{"formula": "BiO2", "sg": "C2/c", "case": "-2.4% uniaxial strain along [100], other dimensions held", "xc": "DFT-PBEsol", "remark": "without LO-TO splitting", "highest phonon wavenumber at q = 0 (without LO–TO splitting) [cm^-1]": 658}
{"formula": "TiVW₂", "sg": "Cmmm, no. 65", "xc": "DFT-PBEsol", "bulk modulus K [GPa]": 232}
{"formula": "Zr₂Sn₂PtS₁₀", "sg": "P3̄m1, no. 164", "xc": "r²SCAN+D3(BJ)", "remark": "doubtful: two programs disagree under rVV10", "orientationally averaged effective hole mass (harmonic average) [m0]": 1.871}
{"formula": "Mg₃PBr₃", "sg": "Pm3̄m, no. 221", "xc": "DFT-r2SCAN", "orientationally averaged effective hole mass (harmonic average) [m0]": 0.591}
{"formula": "MgBe3O4", "sg": "Cm", "xc": "DFT (LDA)", "bulk modulus K [GPa]": 191}
{"formula": "GaAl2P3", "sg": "Imm2", "case": "+1% biaxial strain in the (001) plane", "xc": "DFT-PBEsol", "volume [Å³/atom]": 20.5}
{"formula": "tetragonal zircon BiVO4", "sg": "I41/amd", "case": "+1.5% biaxial strain in the (001) plane", "xc": "DFT-HSE06", "out-of-plane strain ε_⊥ for the (001) orientation [%]": -0.877}
{"formula": "MgMn₂Se₂Te", "sg": "Imm2, no. 44", "case": "in the unit cell of MgZn₂Se₂Te", "xc": "DFT (LDA)", "computed energy band gap [eV]": 0.00}
{"formula": "YMgAl", "sg": "Imma", "xc": "MS2", "formation energy per atom [eV/atom]": -0.31}
{"formula": "Sr₂CdSe₃", "sg": "Immm, no. 71", "xc": "DFT-r2SCAN", "formation energy per atom [eV/atom]": -1.76}
{"formula": "ZrV₃B₈", "sg": "P6/mmm, no. 191", "xc": "DFT-PBEsol", "resistivity ρ at 300 K [μΩ cm]": 10.1}
{"formula": "V2Nb2CN3", "sg": "P4mm", "case": "on the lattice of Ti2Nb2CN3", "xc": "OFR2", "mean density of states in a window of roughly ±0.2 eV centred on E_F [states/eV per atom]": 0.766}